DFT results

When monoclinic K3NpO4(OH)2·2H2O (space group P2_1/c, monoclinic) is calculated with r2SCAN meta-GGA, the nearest-neighbour bond length d(O–H) is 0.98 Å, the nearest-neighbour bond length d(Np–O) is 1.87 Å and the nearest-neighbour bond length d(K–O) is 2.70 Å.

We ran r2SCAN meta-GGA on cubic Cu1 Ga1 Mn1 Ni1 (space group F-43m, cubic) and found that its nearest-neighbour bond length d(Mn–Cu) is 2.52 Å, its nearest-neighbour bond length d(Mn–Ga) is 2.52 Å and its nearest-neighbour bond length d(Ni–Cu) is 2.52 Å.

When rhombohedral Au15 In2 Y2 (space group R-3m, rhombohedral) is calculated with r2SCAN meta-GGA, the NN Au–Au separation is 2.70 Å, the nearest-neighbour bond length d(Au–In) is 2.87 Å and the nearest-neighbour bond length d(Y–Au) is 3.10 Å.

We ran r2SCAN meta-GGA on tetragonal O5 Sc2 Se2 Ti2 (space group I4/mmm, tetragonal) and found that its nearest-neighbour bond length d(Ti–O) is 1.81 Å, its nearest-neighbour bond length d(Sc–O) is 2.30 Å and its nearest-neighbour bond length d(Sc–Se) is 2.83 Å.

When monoclinic Pd3 Se4 (space group C2/m, monoclinic) is calculated with r2SCAN meta-GGA, the nearest-neighbour bond length d(Pd–Se) is 2.53 Å.

When monoclinic Bi1 Pt3 Sb1 Se2 (space group C2/m, monoclinic) is calculated with r2SCAN meta-GGA, the nearest-neighbour bond length d(Pt–Se) is 2.46 Å, the nearest-neighbour bond length d(Pt–Sb) is 2.63 Å and the nearest-neighbour bond length d(Pt–Bi) is 2.87 Å.

We ran r²SCAN+rVV10 on KBr2Cl6 (space group C2/c) and found that its NN Cl–Cl separation is 2.07 Å, its nearest-neighbour bond length d(Br–Cl) is 2.33 Å and its nearest-neighbour bond length d(K–Cl) is 3.09 Å.

We ran r2SCAN meta-GGA on monoclinic Am1 F7 K3 (space group Cm, monoclinic) and found that its nearest-neighbour bond length d(Am–F) is 2.18 Å and its nearest-neighbour bond length d(K–F) is 2.58 Å.

We ran r2SCAN meta-GGA on monoclinic Ga1 Na1 O8 S2 (space group C2/m, monoclinic) and found that its nearest-neighbour bond length d(S–O) is 1.44 Å, its nearest-neighbour bond length d(Ga–O) is 1.92 Å and its nearest-neighbour bond length d(Na–O) is 2.39 Å.

When orthorhombic Cs1 F5 Tc1 (space group Imma, orthorhombic) is calculated with r2SCAN meta-GGA, the nearest-neighbour bond length d(Tc–F) is 1.91 Å and the nearest-neighbour bond length d(Cs–F) is 3.01 Å.

When hexagonal B1 Pt2 Sr1 (space group P6_222, hexagonal) is calculated with r2SCAN meta-GGA, the nearest-neighbour bond length d(Pt–B) is 2.14 Å and the nearest-neighbour bond length d(Sr–Pt) is 3.05 Å.

We ran r2SCAN meta-GGA on PdAu4Sn (space group C2/m) and found that its NN Au–Au separation is 2.78 Å and its nearest-neighbour bond length d(Pd–Sn) is 2.82 Å.

When orthorhombic Ir2 Ni1 (space group Cmcm, orthorhombic) is calculated with r2SCAN meta-GGA, the NN Ir–Ir separation is 2.58 Å and the nearest-neighbour bond length d(Ni–Ir) is 2.61 Å.

When Zn2Br3Cl (space group Pmm2) is calculated with r²SCAN+rVV10, the nearest-neighbour bond length d(Zn–Cl) is 2.29 Å and the nearest-neighbour bond length d(Zn–Br) is 2.41 Å.

We ran r2SCAN meta-GGA on Ta2Nb5Cr (space group Pbam) and found that its NN Nb–Nb separation is 2.81 Å and its nearest-neighbour bond length d(Ta–Cr) is 2.82 Å.

We ran r2SCAN meta-GGA on orthorhombic Al6 Fe5 Rh1 (space group Cmmm, orthorhombic) and found that its nearest-neighbour bond length d(Fe–Al) is 2.53 Å and its nearest-neighbour bond length d(Rh–Al) is 2.55 Å.